Q: What does r2SCAN+rVV10 + transition-state theory with a kT/h prefactor give for O vacancy in the vicinity of the a-SiO2/a-Hf0.5Zr0.5O2 interface (1.9 Å into the amorphous SiO2 from interface 1, total charge 0, reaction: Si-Si + H2 → Si-H + H-Si) (remark: one path at one site in one model; may include a change elsewhere in the stack; not checked against measurements)?
A: The log10(k_forward [s⁻¹]), ZPE included, at 125 °C is -21.7, the log10(k_forward [s⁻¹]), ZPE included, at 400 °C is -7.3, the log10 of the reverse-reaction rate per second with zero-point vibrational energy correction, 125 °C is -11.4 and the log10 of the reverse-reaction rate per second with zero-point vibrational energy correction, 400 °C is -1.3.

Q: What does r2SCAN + transition-state theory with a kT/h prefactor give for nitrogen vacancy near the Al2O3/GaN(0001) interface (6.1 Å into the GaN from interface 2, the N face, (000-1), of GaN against Al2O3, total charge +2, reaction: H in the N vacancy → the vacancy + H on a nearby anion) (remark: one path at one site in one model; not checked against measurements)?
A: The log10(k_forward [s⁻¹]), ZPE included, at 125 °C is -16.2 and the log10(k_forward [s⁻¹]), ZPE included, at 400 °C is -4.1.

Task: estimate the r2SCAN + transition-state theory with a kT/h prefactor result for V_O near the interface of orthorhombic Hf0.5Zr0.5O2 with its (100) face on amorphous Al2O3 (0.0 Å into the amorphous Al2O3 from interface 1, total charge +2, reaction: H in the O vacancy + H on a nearby anion → the vacancy + H2) (remark: one path at one site in one model; not checked against measurements).
Answer: log10(k_forward [s⁻¹]), ZPE included, at 125 °C 1.7 and log10(k_forward [s⁻¹]), ZPE included, at 400 °C 6.5

Task: estimate the HSE06 + transition-state theory with a kT/h prefactor result for a Ge dangling bond with mixed back-bonding (two Si, one Ge) near SiO2-covered relaxed Si0.5Ge0.5(001) (0.5 Å into the Si0.5Ge0.5 from interface 2, total charge 0, reaction: Ge-H → bare Ge + H in a nearby bond) (remark: one path at one site in one model; more than one step, with one saddle converged; this method missed its lab check).
Answer: log10(k_forward [s⁻¹]), ZPE included, at 125 °C -14.9 and log10(k_forward [s⁻¹]), ZPE included, at 400 °C -3.3

Task: estimate the RPBE + transition-state theory with a kT/h prefactor result for a Si-centred dangling bond with O₂Si back-bonds near the interface of SiO2 on Si(001), model #2 (0.9 Å into the amorphous SiO2 from interface 1, total charge 0, reaction: Si-H + H2S → Si-SH + H2) (remark: one path at one site in one model; not checked against measurements).
Answer: log10(k_forward [s⁻¹]), ZPE included, at 125 °C -5.4, log10(k_forward [s⁻¹]), ZPE included, at 400 °C 2.3, log10 of the reverse-reaction rate per second with zero-point vibrational energy correction, 125 °C -0.6 and log10 of the reverse-reaction rate per second with zero-point vibrational energy correction, 400 °C 5.2

Task: estimate the HSE06 + transition-state theory with a kT/h prefactor result for an As_2O≡Ga• centre near the interface of Al2O3 on cation-terminated In0.5Ga0.5As(001) (0.5 Å into the In0.5Ga0.5As from interface 1, the upper cation-terminated (001) face of In0.5Ga0.5As against Al2O3, total charge 0, reaction: Ga-H → H in one of that atom's back bonds) (remark: one path at one site in one model; the bonds that change differ from those named; not checked against measurements).
Answer: log10(k_forward [s⁻¹]), ZPE included, at 125 °C -4.0 and log10(k_forward [s⁻¹]), ZPE included, at 400 °C 3.1

Q: What does HISS + transition-state theory with a kT/h prefactor give for an intact Si-O bond near the SiO2/4H-SiC interface on the (11-20) face (0.2 Å into the 4H-SiC from interface 1, total charge 0, reaction: Si-O + H2 → Si-H + H-O) (remark: one path at one site in one model; not checked against measurements)?
A: The log10(k_forward [s⁻¹]), ZPE included, at 125 °C is -31.5, the log10(k_forward [s⁻¹]), ZPE included, at 400 °C is -13.1, the log10 of the reverse-reaction rate per second with zero-point vibrational energy correction, 125 °C is -7.1 and the log10 of the reverse-reaction rate per second with zero-point vibrational energy correction, 400 °C is 1.3.